Simulation summary

When a substitutional chromium impurity at the aluminum site in α2-AlTi3 (1-in-6 replacement) is calculated with DFT (LDA) (remark: doubtful: the moment doesn't fit the electron count, so bands are partly filled on this k-mesh), the cell spin magnetic moment is 1.345 Bohr magnetons and the max. atomic spin moment m_s is 1.034 Bohr magnetons.
When a substitutional tantalum impurity at the vanadium site in Mg3O4V in #65 (1-in-4 replacement) is calculated with EV93, the cell spin magnetic moment is 0.001 Bohr magnetons and the max. atomic spin moment m_s is 2.493 Bohr magnetons.
We ran revM11 on a substitutional sulfur impurity at the chlorine site in AuClI2Rb4 in #10 (1-in-4 replacement) (remark: doubtful: differences from other cells or methods may come from unequal k-meshes, smearings or other settings) and found that its max. atomic spin moment m_s is 0.525 Bohr magnetons.
When the (11-20) surface of SrMg2As2 in P-3m1 (13.2 Å film) is calculated with DFT (PBEsol), the surface energy is 0.9 J m⁻².
We ran DFT (r2SCAN) on B-O5V2 and found that its heat of formation is -2.5 eV atom⁻¹. In experiments on O5V2 (Pmmn), the formation enthalpy is -1600 kJ/mol (298 K).
We ran vdW-DF-C09 on a substitutional gallium impurity at the tin site in CdS2Sn in #123 (1-in-8 replacement) and found that its density of states within about 0.4 eV of the Fermi energy is 0.184 states/eV per atom.
When HfZr3O8 in Pm is calculated with rMS-RPBEl, the E_onset (α = 10 μm⁻¹) is 4.917 eV, the optical reflectivity at a wavelength of 589 nm is 18.14 %, the real refractive index (589 nm) is 2.484, the optical extinction coefficient at a wavelength of 589 nm is 0.000, the real refractive index (193 nm) is 3.284 and the optical extinction coefficient at a wavelength of 193 nm is 1.148.
We ran HSE12 on a (110)-oriented Mo9W surface in #123 (film thickness 8.9 Å) and found that its work function is 4.7 eV.
We ran hybrid DFT (HSE06) on CaSr3Ni in Fmm2 and found that its volume is 43 A^3/atom.
When a (100)-oriented IrRh3 surface in #139 (film thickness 3.8 Å) is calculated with DFT (LDA) (remark: doubtful: it includes the strain energy of another functional's geometry), the surface energy is 3.1 J m⁻².
We ran DFT (r2SCAN) on a (100)-oriented CFe2Si2Zr2 surface in #12 (film thickness 4.0 Å) and found that its work function is 4.0 eV.
When MgAg2Zn in Fm-3m is calculated with BLYP, the density of states within about 0.2 eV of the Fermi energy is 0.259 states/eV per atom and the Fermi velocity averaged over the Fermi surface is 13.55 10⁵ m/s.
We ran DFT (r2SCAN) on rocksalt SnTe and found that its lattice parameter a is 6.370 Å. Experiment gives it a = 6.31 Å (rocksalt).
We ran HISS on a neutral vacant selenium site in SeTeW in #59 (supercell of 24 atoms) and found that its computed largest eigenvalue gap in the neighborhood of the Fermi level is 0.815 eV and its computed E_LUMO − E_HOMO is 0.815 eV.
When the (010) surface of TaNbMo2 in Cmm2 (9.2 Å film) is calculated with rev-vdW-DF2, the density of states within about 0.2 eV of the Fermi energy is 0.869 states/eV per atom.
When a (100)-oriented HfSe2SnTe2 surface in #12 (film thickness 18.6 Å) is calculated with hybrid DFT (HSE06), the density of states within about 0.2 eV of the Fermi energy is 0.266 states/eV per atom.
We ran DFT (r2SCAN) on the (0001) surface of Pd2SnSe3 in P-3m1 (10.0 Å film) and found that its computed bandgap energy is 0.0 eV.
When a neutral vacant strontium site (next to 12 Al and 4 Sr) in Al8CaSr3 in #156 (supercell of 36 atoms) is calculated with BEEF-vdW, the density of states within about 0.4 eV of the Fermi energy is 0.503 states/eV per atom.
We ran DFT (r2SCAN) on SrRh2Al2 in P4/nmm and found that its heat of formation is -0.8 eV atom⁻¹.
When a neutral vacant barium site in BaSrZn2 in #123 (32-atom supercell, elemental reference states) is calculated with DFT (r2SCAN), the defect formation enthalpy ΔH_f is 2.0 eV.
When a neutral vacant copper site (site 1 of 2) in AlCu3Te4 in #121 (supercell of 32 atoms) is calculated with DFT (r2SCAN), the average outward relaxation of the first-neighbor shell around the defect is -0.093 Å and the greatest distance moved by any host atom is 0.094 Å.
When AgBaCuSe2 in #67 is calculated with DFT (r2SCAN), the heat of formation is -1.0 eV atom⁻¹.
When AlGaN2Sc4 in #187 is calculated with DFT (r2SCAN), the heat of formation is -1.3 eV atom⁻¹.
When MgYPt2 in P4/mmm is calculated with hybrid DFT (HSE06) (remark: doubtful), the Fermi velocity averaged over the Fermi surface is 10.06 10⁵ m/s.
When Te substituting for Cl (site 2 of 2) in Fr2AsCl5 in I4mm (1 in 20) is calculated with hybrid DFT (HSE06), the substitution energy E_sub is 2.7 eV.
When BaGaPt in #198 is calculated with r2SCAN+rVV10+SOC (remark: doubtful: it includes the strain energy of another functional's geometry), the heat of formation is -0.9 eV atom⁻¹.
When the (101) surface of rutile VO2 in P42/mnm (11.9 Å film) is calculated with DFT (LDA), the work function is 5.3 eV. When VO2 (P21/c) is measured, the work function is 4.81 eV.
We ran hybrid DFT (HSE06) on a neutral vacant germanium site in Ge3HfN8Si2 in #160 (supercell of 28 atoms) and found that its computed largest eigenvalue gap in the neighborhood of the Fermi level is 2.513 eV and its computed E_LUMO − E_HOMO is 2.513 eV.
When a substitutional tantalum impurity at the niobium site in CN5NbZr5 in #123 (1-in-4 replacement) is calculated with DFT (PBEsol), the density of states within about 0.4 eV of the Fermi energy is 0.292 states/eV per atom.
We ran BLYP on a substitutional yttrium impurity at the strontium site (9-fold site) in n = 3 Ruddlesden–Popper O10Sr4Ti3 (25% Y substitution) (remark: doubtful) and found that its cell spin magnetic moment is 0.307 Bohr magnetons and its max. atomic spin moment m_s is 0.135 Bohr magnetons.
We ran r2SCAN+rVV10 on a (10-10)-oriented SSb2Y3 surface in #164 (film thickness 14.4 Å) and found that its surface energy is 1.6 J m⁻².
We ran DFT (PBEsol) on BaIn3Sr2 in #123 and found that its density of states within about 0.2 eV of the Fermi energy is 0.659 states/eV per atom, its G_VRH is 16.40 GPa, its E_VRH is 41.59 GPa, its stiffness matrix element C11 is 38.19 GPa, its stiffness matrix element C12 is 26.26 GPa and its stiffness matrix element C13 is 24.65 GPa.